compound, case, theory, remark, result
regular Ga-O bond near the interface of amorphous SiO2 on β-Ga2O3(-201), "0.0 Å into the β-Ga2O3 from interface 1, total charge 0, reaction: Ga-O + H2 → Ga-H + H-O", HSE06, one path at one site in one model; the bonds that change differ from those named; not checked against measurements, "forward reaction barrier 0.04 eV; reverse reaction barrier 1.05 eV; reaction energy, ΔE -1.00 eV"
a-Zn2SiO4, "reaction Zn-O + H2O → Zn-OH + H-O of one molecule with one Zn-O bond, one site picked for a low TS, d(Zn–O) = 1.93 Å, CN(attacked Zn) = 4 O, CN(leaving O) = 1 Si + 2 Zn, angles to the bond at O = 107°, 117°", PBE0-D3(BJ) on r2SCAN+rVV10 geometries, not checked against measurements; a learned potential made the glass; other bonds change too; the search is unsure in glasses with a metal, encounter complex energy relative to the infinitely separated molecule and glass -0.99 eV
amorphous phase of InGaZnO4 (270 K/ps quench), "In atom (bonded to 4 O; 3.14 Å from the defect) at an O vacancy holding one H (charge +1; as H on metal; the missing O was bonded to 2 In and 2 Ga; nearest metals Ga at 1.8 Å, In at 2.1 Å, Ga at 2.3 Å, In at 2.5 Å and In at 3.6 Å)", r2SCAN, "such values missed their lab check, which had only other elements; a learned potential made the glass", C_Q(¹¹⁵In) 169 MHz; EFG asymmetry parameter η 0.38
β-Ga2O3 (C2/m) with substitutional Nb_Ga at a concentration of 3.2×10²¹ cm⁻³ (8.33% of Ga sites), "periodic array of neutral dopants, site beside 6 O, at the undoped r2SCAN lattice, site symmetry m", r2SCAN, not checked against measurements, interatomic distance from Nb averaged over its first nearest neighbors (1NN) 2.104 Å; d_min(Nb–NN) 2.016 Å; longest bond length around Nb 2.170 Å; Nb displacement from the substitutional site 0.04 Å; net magnetisation per impurity atom 1.82 μB; average first-nearest-neighbor (1NN) distance at the host site prior to substitution 1.998 Å